DFT results

- Nb4Mo3Cr (space group P4/mmm), (110) surface, 6.7 Å film: DFT (r2SCAN) (remark: doubtful) electron work function 4.62 eV
- cubic MgRuIrGe (space group F-43m), (1 1 0) surface, 6.4 Å film: DFT (r2SCAN) electron work function 4.38 eV
- orthorhombic La3Pd (space group Cmcm), (1 1 0) surface, 3.7 Å film: hybrid DFT (HSE06) electron work function 2.59 eV
- Zr4VCN4 (space group I4mm), (110) surface, 6.8 Å film: r2SCAN+rVV10 electron work function 2.61 eV
- Zr2Ge, (100) slab, about 8 Å thick, with Sn for the outermost Ge: HSEsol electron work function 4.00 eV
- TiPd, (010) slab, about 11 Å thick (on the ordered crystal's own axes), with Pt for the outermost Pd: HISS electron work function 4.17 eV
- Ca2Mg3Ir (space group P63/mmc), (10-10) surface, 10.2 Å film: r2SCAN+D3(BJ) electron work function 2.93 eV
- Ir2CoAl, (11-20) film, about 8 Å thick, with Zn for the outermost Al: DFT-PBEsol electron work function 4.75 eV
- ZrTiAg, (100) film, about 9 Å thick, with Hg for the outermost Ag: DFT-PBEsol electron work function 3.64 eV
- orthorhombic titanium monoselenide (space group Pnma), (1 1 0) surface, 6.0 Å film: DFT (r2SCAN) electron work function 3.87 eV
- Zr2PdSe6 (space group C2/m), (001) surface, 10.1 Å film: BEEF-vdW electron work function 6.30 eV
- YPtAg2 (space group I4/mmm), (100) surface, 4.0 Å film: DFT (r2SCAN) electron work function 3.36 eV
- rhombohedral Ba2SrZn2Ga2 (space group R-3m), (11-20) surface, 4.5 Å film: optB88-vdW (remark: doubtful) electron work function 2.76 eV
- cubic ScHfRuCo (space group F-43m), (1 1 0) surface, 6.7 Å film: hybrid DFT (HSE06) electron work function 4.14 eV
- orthorhombic Ag5Se2S (space group Imm2), (1 0 0) surface, 10.9 Å film: DFT-PBEsol (remark: doubtful: the cells may differ in a second way, such as a distortion that only some of them made, so their differences needn't come from the stated change) electron work function 5.30 eV
- orthorhombic IrPdGe2 (space group Pmn2_1), (1 0 0) surface, 5.4 Å film: r2SCAN+SOC electron work function 4.71 eV
- trigonal BaZn2Bi2 (space group P-3m1), (10-11) surface, 10.8 Å film: DFT-PBEsol electron work function 3.70 eV
- tetragonal BaIrNiAs2 (space group I-4m2), (1 0 0) surface, 10.0 Å film: DFT-PBEsol electron work function 3.56 eV
- orthorhombic ZrNiGe (space group Pnma), (0 0 1) surface, 3.6 Å film: r2SCAN+rVV10 electron work function 3.55 eV
- tetragonal Ba4Mg5La (space group P4/mmm), (1 1 0) surface, 11.8 Å film: r2SCAN+SOC electron work function 2.53 eV
- tetragonal Ti4IrRh (space group P4/mmm), (1 0 1) surface, 11.6 Å film: HSEsol+SOC electron work function 3.39 eV
- tetragonal Ir8Cu (space group I4/mmm), (1 0 0) surface, 8.1 Å film: r2SCAN+SOC electron work function 4.87 eV
- orthorhombic Nb3WMo2 (space group Cmmm), (1 0 0) surface, 9.0 Å film: DFT (r2SCAN) (remark: doubtful: the cells may differ in a second way, such as a distortion that only some of them made, so their differences needn't come from the stated change) electron work function 4.48 eV
- tetragonal La3Si2C2 (space group I4/mmm), (1 0 0) surface, 9.5 Å film: vdW-DF3-opt1 electron work function 3.43 eV
- Cu3SbTe4 (space group I-42m), (100) surface, 15.1 Å film: DFT (r2SCAN) electron work function 5.09 eV
- Ti2VSn, (110) slab, about 12 Å thick (on the ordered crystal's own axes): hybrid DFT (HSE06) (remark: doubtful: a missing or small moment may come from starting with too little spin, or none) electron work function 4.59 eV
- rhombohedral Ag3Cu (space group R-3m), (11-20) surface, 5.6 Å film: DFT (r2SCAN) electron work function 4.12 eV
- tetragonal CaNiCN (space group P4/nmm), (1 0 0) surface, 6.8 Å film: hybrid DFT (HSE06) electron work function 2.75 eV
- Pt4Ni5 (space group I4/mmm), (100) surface, 15.6 Å film: DFT-PBEsol electron work function 4.98 eV
- Ni2CuSb, (110) film, about 10 Å thick: DFT (LDA) electron work function 4.71 eV
- orthorhombic AgS2 (space group Fmmm), 2D form, 3 layers: r2SCAN+rVV10 electron work function 5.51 eV
- TaCu, (101) film, about 10 Å thick ({221} on the underlying cubic axes), with Ag for the outermost Cu: MS-B86bl electron work function 4.37 eV